Calculated properties

At the HSE06 level, monoclinic calcium rhodium niobium oxide Ca2RhNbO6(001) (P2_1/c) (outermost layer 2 O, subsurface RhNb, from the bulk band edges) shows a VBM depth below vacuum of 6.04 eV.
At the HSE06 level, triclinic silver dichromate(10-1) (P-1) (outermost layer O, subsurface O and CrO, from the bulk band edges) shows a VBM depth below vacuum of 8.17 eV.
According to HSE06, tetragonal germanium disulfide(101) (I-42d) (outermost layer a half-occupied layer of S, subsurface S and Ge, from the bulk band edges) has a VBM depth below vacuum of 7.08 eV.
At the r2SCAN level, quartz-type aluminum arsenate(10-11) (outermost layer a half-occupied layer of Al, subsurface AlO, from the bulk band edges) shows a VBM depth below vacuum of 9.36 eV.
According to HSE06, cubic calcium bismuth oxide Ca2BiO4(111) (Fd-3m) (outermost layer 1.5 O (out of 4 O), subsurface Bi, from the bulk band edges) has a VBM depth below vacuum of 5.01 eV.
According to HSE06, tetragonal silver zinc aluminum sulfide AgZn2AlS4(110) (I-42m) (outermost layer S, subsurface 2 Zn, from the bulk band edges) has a VBM depth below vacuum of 6.91 eV.
According to HSE06, the (0001) surface of BiSiSe3 (R-3) (ending in 3 Se over Si, from the bulk band edges) has a VBM depth below vacuum of 5.58 eV.
At the r2SCAN+U level, the (01-1) surface of SrCaNi(PO4)2 (P-1) (ending in 2 O over O, from the bulk band edges) shows a VBM depth below vacuum of 6.67 eV.